First-principles data

At the r2SCAN+D4 level, Ta2PtSe7 (C2/m) shows an enthalpy of formation of -0.72 eV per atom. According to an optimally tuned hybrid, Al72 N24 O71 S1 (Cm) has a calculated energy band gap of 6.19 eV. At the r2SCAN+rVV10 level, Dy2 Ni1 Si2 (C2/m) (remark: 4f moments left out; the magnetic order is undecided) shows a largest local moment of 0.16 Bohr magnetons, a J_s of 0.08 T and a magnitude of the spin polarization at the Fermi level of 37 %. According to PBEsol, Ga1 N3 Ti4 (P63/mmc) has a shear modulus μ of 157 GPa and an E of 380 GPa. According to r2SCAN, C1 Ga3 N3 Si1 (Pm) has a V/N of 11.2 Å³/atom. According to r2SCAN+rVV10, Al1 Bi1 Cl4 Te1 (I-4) has a calculated energy band gap of 2.39 eV. According to r2SCAN, indium disilicate (In2Si2O7) (Fd-3m) has a density of 6.30 g/cm³, a decomposition energy ΔE_d (compound minus competing phases) of 113 meV per atom and a cohesive energy of the solid of 5.49 eV per atom. When In2Si2O7 (C2/m) is measured, the density is 5112 kg/m³, or 5.112 g/cm³. At the a learned potential, harmonic, on a structure that the potential relaxed and DFT didn't level, Cd8 Hg3 Mn1 Te12 (P1) (element: Mn) shows a MLIP-predicted lowest ω_opt(Γ) (< 0 if imaginary) of 24 cm-1, a highest Γ-point phonon frequency without LO-TO splitting (machine-learning potential) of 190 cm-1, a lowest phonon frequency at cell-doubling wavevectors from a machine-learning potential (negative if imaginary) of 20 cm-1, a frequency of the most unstable phonon mode with a machine-learned interatomic potential (negative, or 0 if all modes are stable) of 0 cm-1, a highest phonon wavenumber calculated with a machine-learning force field of 194 cm-1 and a ⟨ω_ph⟩ (ML potential) of 102 cm-1.